First-principles data

- tetragonal CaNi2Si2 in I4/mmm: DFT (LDA) (remark: doubtful: it includes the strain energy of another functional's geometry) ΔHf -0.63 eV/atom
- monoclinic ordered W0.5Mo0.5SSe in Pm: rev-vdW-DF2 ΔHf -0.81 eV/atom
- beta-tin (110) surface, t_film = 8.2 Å: DFT (LDA) WF 4.61 eV; vs experiment: Sn (I41/amd): work function = 4.28 eV (photoelectric)
- trigonal ordered K2.5Na0.5Sb in P3m1: DFT (r2SCAN) mixing energy relative to Na3Sb and K3Sb in the P63/mmc structure 25.88 meV atom⁻¹
- chalcopyrite magnesium silicon phosphide, neutral V_P, 32-atom supercell: DFT-PBEsol total magnetization of the cell 0.924 Bohr magnetons, maximum site-projected spin moment 0.088 Bohr magnetons
- tetragonal CuZnS2 in P-4m2, neutral V_S, vs. pure elements, 32 atoms/cell: DFT-PBEsol formation energy E_f 1.33 eV
- Ti2InN in P63/mmc, Zn substituting for In, 1 in 8: PET-MAD-S 1.6 (machine-learned potential) substitution energy 0.04 eV
- CsCdBr3 in P63/mmc, (10-10) surface, 20.5 Å film: PET-MAD-S 1.6 (machine-learned potential) surface energy per unit area 0.11 J m-2
- trigonal TaMoS3Te in P3m1, neutral V_Mo, vs. pure elements, 24 atoms/cell: PBE+D3(BJ) formation energy E_f 6.54 eV
- orthorhombic chromium diantimonide (010) surface in Pnnm, t_film = 3.4 Å: DFT-PBEsol (remark: not the ground state) mean density of states in a window of roughly ±0.2 eV centred on EF 0.849 states/eV per atom, spin polarization P close to the Fermi level 16.04 %, maximum site-projected spin moment 3.778 Bohr magnetons
- trigonal ordered CuAl0.5Ga0.5O2 (11-20) surface in P-3m1, t_film = 4.4 Å: DFT-PBE IP 4.71 eV
- hexagonal Ti2Ga in P63/mmc: DFT-PBEsol mean density of states in a window of roughly ±0.2 eV centred on EF 1.155 states/eV per atom
- B2 MgAu (110) surface, t_film = 4.7 Å: DFT-PBE surface energy per unit area 0.81 J m-2
- Sn2Sb2Se5 in Cm, (010) surface, 8.9 Å film: DFT-PBE surface energy per unit area 0.18 J m-2
- δ-titanium hydride (110) surface in Fm-3m, t_film = 10.8 Å: DFT-PBEsol height difference between the highest and lowest nuclei in the film 9.404 angstrom, shortest interatomic contact 1.781 angstrom
- monoclinic ordered CdMo0.5W0.5O4 in P2, neutral V_O (site 1 of 4), vs. pure elements, 24 atoms/cell: DFT-PBE formation energy E_f 3.56 eV
- orthorhombic SnSi2CGe2 (100) surface in Imm2, t_film = 3.8 Å: r2SCAN+rVV10 (remark: doubtful: it includes the strain energy of another functional's geometry) surface energy per unit area 1.07 J m-2
- orthorhombic ordered TaW1.5Mo0.5 in Cmm2: EAM (force field) average volume per atom 16.5 A^3/atom
- orthorhombic Au3Bi in Pmmn: DFT-PBE mean density of states in a window of roughly ±0.2 eV centred on EF 0.441 states/eV per atom
- rhombohedral ordered Hg0.2Zn0.8Se0.1S0.5Te0.4 in R3m: PET-OMAD-S (machine-learned potential) ΔHf -0.49 eV/atom
- trigonal MgCd2Cl6 in P-31m, 2D form, 2-layer slab: HSE06@PBE EA 3.54 eV
- MgGa2O4 in I41/amd, Ge substituting for Ga, 1 in 8: PET-MAD-S 1.6 (machine-learned potential) substitution energy 1.59 eV
- C54 titanium digermanide (010) surface, t_film = 8.5 Å: DFT-PBE calculated bandgap 0.00 eV; vs experiment: bulk TiGe2 (Fddd): band gap = 0 eV (metallic, no gap)
- cubic CuRu3 in Pm-3m: DFT (LDA) mean density of states in a window of roughly ±0.4 eV centred on EF 1.562 states/eV per atom, spin polarization P close to the Fermi level 2.17 %, maximum site-projected spin moment 0.253 Bohr magnetons
- orthorhombic ordered Ta0.5Nb0.5N in Pmma, neutral N_i, vs. pure elements, 32 atoms/cell: PET-OMAD-S (machine-learned potential) formation energy E_f 3.91 eV
- cubic Na3Au in Fm-3m: PET-OMat-S (machine-learned potential) Hill-averaged shear modulus GH 5.16 GPa, Young's modulus E in the Hill approximation 14.22 GPa, highest Gamma-point phonon wavenumber of the calculated cell 158.3 1/cm, Poisson's ratio (Hill) 0.376
- hexagonal TaMoSe4 in P-6m2, Cl_Se (next to 3 Ta), 1 out of 16: DFT (r2SCAN) (remark: doubtful: it includes the strain energy of another functional's geometry) substitution energy -1.01 eV
- theta-TaN in P-6m2, (11-20) surface, 5.9 Å film: DFT-PBE mean density of states in a window of roughly ±0.2 eV centred on EF 0.565 states/eV per atom
- monoclinic AlGaO3: PBE+D3(BJ) (remark: doubtful: it includes the strain energy of another functional's geometry) mixing energy relative to Ga2O3 and Al2O3 in the C2/m structure 22.41 meV atom⁻¹
- rhombohedral TaTiB2 (10-10) surface in R-3m, t_film = 4.7 Å: DFT-PBE surface energy per unit area 3.69 J m-2
- hexagonal HfAl in P-6m2: DFT-PBE average volume per atom 19.7 A^3/atom
- monoclinic Si4C3Sn in Pm: DFT-PBEsol mean interatomic distance between carbon and its 4 nearest neighbouring atoms 1.873 angstrom